At the r²SCAN on HSE06 geometries level, vanadium incorporated on the Ga sublattice in ZB GaAs (charge -1, spin 3/2, about C3v symmetry, nucleus: As with 4 Ga at 2.44 to 2.45 Å, 6.31 Å from the atom with the most spin, mean of 3 alike) (remark: rough, as it's sensitive to the k-mesh) shows a C$_Q$(⁷⁵As) of -12.6 MHz.
According to HSE06 + one-dimensional multiphonon theory, Mg incorporated on the Hf sublattice neighboring Ti incorporated on the Hf sublattice in monoclinic HfO$_2$ (P2$_1$/c, No. 14) (μ$_{tot}$(q = 0) = 0 μB, μ$_{tot}$(q = -1) = 1 μB, q = -1 in a metastable atomic configuration) (remark: one charge is never the lowest (negative U); such values missed their lab check badly, and real capture can be far faster) has an electron trapping cross-section at 300 K, direct multiphonon mechanism, trap charge 0 before capture of 4.5e-17 cm², an electron trapping cross-section at 150 K, direct multiphonon mechanism, trap charge 0 before capture of 3.6e-17 cm², an electron trapping cross-section at 450 K, direct multiphonon mechanism, trap charge 0 before capture of 7e-17 cm², an electron trapping coefficient at 300 K via direct multiphonon emission, trap charge state 0 prior to capture of 4.2e-10 cm³/s and an apparent activation energy for thermally activated electron capture, from σ$_n$(T) near 300 K, capture at charge 0 of 0.02 eV.
According to RPBE//r²SCAN+rVV10, the reaction Ga(NH3)2* + 3 F* → GaF3(NH3)2(g) at the added Ga atom (originally bonded to 6 F) on GaF3(01-12) with one added GaF3 unit (2.01 nm² cell) (remark: not checked against measurements; a state may be metastable) has a ΔE$_{des}$ of the etch product of 1.60 eV.
At the r2SCAN level, an O atom (bonded to 1 In and 2 Ga at 1.88 to 2.08 Å) in amorphous oxide of In and Ga in the atomic ratio 1:2 (melt-quench model no. 8, without defects) (remark: such values missed their lab check; a learned potential made the glass) shows a C_Q(¹⁷O) of 4.74 MHz and an EFG asymmetry parameter η of 0.18.
According to ωB97X-D3(BJ), the product complex of the gas-phase silylation NbCp(CO)4 + SiH4 → Nb(SiH3)(CO)4 + CpH (singlet state) has a relative entropy at 298 K and 1 bar (vs. separated reactants) of -145.9 J/(mol K) and a sum of Hirshfeld charges on the atoms of the first reactant of 0.12 e.
At the RPBE ΔSCF on r²SCAN+rVV10 geometries level, a C atom (in C4H13NSi2; bonded to 3 H and Si; one of 4 alike) of reacted SiMe3(NHSiMe3) (split into C4H13NSi2 (on Ir) and 2 × CH3 (on Ir)) on clean (111) surface of iridium (surface concentration Γ = 0.98 nm⁻²) (remark: not checked against measurements; other products may be lower; a charge-transfer final state, so the main line may lie higher) shows a core-level C 1s binding-energy shift (relative to C bonded to 3 H and Si in gaseous SiMe3(NHSiMe3), after adding the adsorbate-free surface's work function) of -0.13 eV.
According to r²SCAN on HSE06 geometries, N incorporated on the P sublattice neighboring a Ga vacancy in zinc-blende GaP (charge -2, spin 1/2, about C1 symmetry, nucleus: P with 4 Ga at 2.36 to 2.38 Å, 3.94 Å from the atom with the most spin) (remark: the isotropic part lacks core polarization) has a ³¹P isotropic hyperfine interaction a$_{iso}$ of 26.4 MHz and a ³¹P dipolar HFC A$_{dip}$ (A∥ = A$_{iso}$ + 2A_dip) of 10.9 MHz.
At the rev-vdW-DF2 level, an ordered monolayer of the phosphonic acid C11H23O3P (R-PO(OH)2 → RPO3H* + ½ H2, R = undec-10-enyl) on (100) face of bare copper (remark: not checked against measurements; a small difference, which magnifies errors; at one density or more, a proton has passed between the heads, so the equation gives their average form) shows a reaction energy per additional molecule as coverage goes from 4.51 to 5.26 nm⁻² (negative if favourable) of -2.1 eV.
According to RPBE//rev-vdW-DF2, the reaction cyclo[C(CH2CH3)CH2CH2CHCH]* → EtCpH* + H* on Al-terminated NiAl(100) (EtCpH: 1-ethylcyclopentadiene) (remark: the barrier may be too low, as DFT didn't follow the whole path) has an E$_{TS}$ − E$_{IS}$, with the adsorbed reactant as initial state of 0.91 eV.
According to ωB97M-V/C-PCM//B3LYP-D4, the aqueous cleavage of the Si-Ge bond of Si(OH)2-Ge on an edge of a ten-atom cage cut from silicon and capped with H, as on a (100) face, with Si elsewhere (a cluster model of SiGe) by OH⁻ (extra explicit waters: 3, etchant: 1 M, mechanism: associative) (remark: this method missed its lab check; in ωB97M-V/SMD it lies below a neighboring minimum, so is no barrier from that side) has a ΔG‡(TS2) with respect to the separated reactants for Si–Ge bond scission at 25 °C of -19.1 kJ mol⁻¹.
According to PBEsol ΔSCF on r²SCAN+rVV10 geometries, a surface Mo atom (bonded to H and 10 Mo; level with the adsorbate-free surface's top heavy atom; one of 2 alike) beside reacted AlH3(NMe3) (split into C3H11AlN (on Mo) and H (on Mo)) on clean (110) surface of molybdenum (surface concentration Γ = 0.89 nm⁻²) (remark: its lab check passed, but had no case like this; other products may be lower) has a Mo 3d5/2 binding energy (referenced to the Fermi level, calibrated to one measured line) of 227.71 eV and a molybdenum 3d5/2 core-electron binding energy shift (ΔCEBE) from the same level in the substrate of -0.19 eV.
At the r2SCAN level, a Zn atom (with a share of the trapped electrons; neighbours O at 2.00, 2.09 and 2.17 Å; nearest metal Ga at 2.44 Å; 5.45 Å from the defect) at an O vacancy holding one H (charge -1; as H on metal; the missing O was bonded to 2 Ga and 1 Zn; nearest metals Zn at 1.7 Å, Ga at 1.9 Å, Zn at 2.5 Å, Zn at 3.0 Å and Ga at 3.1 Å) in amorphous Ga-Zn oxide (Ga:Zn = 1:1) (remark: such values missed their lab check; a learned potential made the glass; metals trap two of the electrons; includes a lasting rearrangement of the glass) shows a ⁶⁷Zn quadrupolar coupling constant C_Q of -21.1 MHz and an EFG asymmetry parameter η of 0.31.